Computed values

1. Y3Ru2Al9 (space group Immm), neutral missing ruthenium atom, 28-site supercell: BLYP electronic DOS in a window of about ±0.4 eV centered on the Fermi energy 0.431 states/eV per atom
2. VSn4Se10 (space group C2/m): r2SCAN+D3(BJ) electronic DOS in a window of about ±0.4 eV centered on the Fermi energy 0.275 states/eV per atom, spin polarization near E_F 49.30 %, largest local spin magnetic moment μ_spin 1.289 μB
3. pyrite CuS2, neutral missing copper atom, 24-site supercell: LDA (remark: doubtful: the average over energy may be far from the value at the Fermi level itself, and can even change the other way) electronic DOS in a window of about ±0.4 eV centered on the Fermi energy 0.490 states/eV per atom
4. Zr2Nb2C3 (space group R-3m): HSE06 electronic DOS in a window of about ±0.4 eV centered on the Fermi energy 0.390 states/eV per atom
5. CoNiSi4 (space group Pmmn): LDA electronic DOS in a window of about ±0.4 eV centered on the Fermi energy 0.200 states/eV per atom
6. Hf5TiNbN7 (space group R3m), Sn substituting for Hf (site 4 of 5), 20% Sn: PBEsol electronic DOS in a window of about ±0.4 eV centered on the Fermi energy 0.274 states/eV per atom
7. Ta4CuTe4Se4 (space group I-4m2): AM05 electronic DOS in a window of about ±0.4 eV centered on the Fermi energy 0.669 states/eV per atom
8. Sc4IrNiCu2 (space group R-3m), Co substituting for Ni, 1 in 4: r2SCAN+SOC electronic DOS in a window of about ±0.4 eV centered on the Fermi energy 0.626 states/eV per atom
9. Ba2CuO3 (space group Immm), lanthanum replacing barium, on 1 of 10 sublattice sites: HSE06 (remark: doubtful: the average over energy may be far from the value at the Fermi level itself, and can even change the other way) electronic DOS in a window of about ±0.4 eV centered on the Fermi energy 0.029 states/eV per atom
10. TiSn3S5Se3 (space group P1), neutral missing selenium atom (site 2 of 3), 24-site supercell: r2SCAN-L electronic DOS in a window of about ±0.4 eV centered on the Fermi energy 0.174 states/eV per atom
11. SrPt3Ga2 (space group P6/mmm), neutral interstitial hydrogen atom, 36-site supercell: r2SCAN+SOC electronic DOS in a window of about ±0.4 eV centered on the Fermi energy 0.281 states/eV per atom
12. Ag3Cu4 (space group R3), lithium replacing copper (site 1 of 2), 12.5% Li doping: HSE06 (remark: doubtful: the k-mesh, or the interpolation on it, may be too coarse) electronic DOS in a window of about ±0.4 eV centered on the Fermi energy 0.244 states/eV per atom
13. YIn3Te4 (space group R-3m), neutral missing indium atom (site 1 of 2), 32-site supercell: HSE06 electronic DOS in a window of about ±0.4 eV centered on the Fermi energy 0.244 states/eV per atom
14. Zr4FeCo (space group I422): r2SCAN electronic DOS in a window of about ±0.4 eV centered on the Fermi energy 0.935 states/eV per atom
15. MoCuAl2 (space group Cmmm), neutral molybdenum on the copper site, 32-site supercell: r2SCAN electronic DOS in a window of about ±0.4 eV centered on the Fermi energy 0.437 states/eV per atom
16. Zr2NiZn3 (space group P63/mmc): AM05 electronic DOS in a window of about ±0.4 eV centered on the Fermi energy 0.886 states/eV per atom